Simulation summary

- VOCl(OH)$_{3}$²⁻ (aq), distorted trigonal bipyramidal, doublet: ωB97M-V/SMD//B3LYP-D4 with no outer waters intrinsic atomic orbital charge on V 1.36 e, intrinsic atomic orbital charge on the Cl ligand -0.73 e, mean intrinsic atomic orbital charge per hydroxide ligand -0.62 e, intrinsic atomic orbital charge on the oxo ligand -0.77 e, intrinsic atomic orbital charge on the most positive H 0.367 e, spin population on V 1.08
- neutral complex [VOF$_{3}$(H$_{2}$O)$_{2}$] in water, S = 0 state in a distorted octahedral environment: ωB97M-V/SMD//B3LYP-D4 with no outer waters intrinsic atomic orbital charge on V 1.61 e, mean intrinsic atomic orbital charge per F ligand -0.50 e, intrinsic atomic orbital charge on the oxo ligand -0.37 e, mean intrinsic atomic orbital charge per water ligand 0.14 e, intrinsic atomic orbital charge on the most positive H 0.443 e
- neutral complex [VOCl(OH)(H$_{2}$O)$_{2}$] in water, distorted trigonal bipyramidal, doublet: ωB97M-V/SMD//B3LYP-D4 with no outer waters intrinsic atomic orbital charge on V 1.35 e, intrinsic atomic orbital charge on the Cl ligand -0.62 e, intrinsic atomic orbital charge on the oxo ligand -0.59 e, mean intrinsic atomic orbital charge per water ligand 0.19 e, intrinsic atomic orbital charge on the hydroxide ligand -0.52 e, intrinsic atomic orbital charge on the most positive H 0.445 e
- aqueous [VO(O2)2(H2O)]⁻, roughly pentagonal pyramidal, singlet, ligand bound by 4 O; ligand, in any protonation state: peroxide: ωB97M-V/SMD//B3LYP-D4 with no outer waters intrinsic atomic orbital charge on V 1.36 e, mean intrinsic atomic orbital charge per O2 ligand -0.96 e, intrinsic atomic orbital charge on the water ligand 0.18 e, intrinsic atomic orbital charge on the oxo ligand -0.62 e, intrinsic atomic orbital charge on the most positive H 0.441 e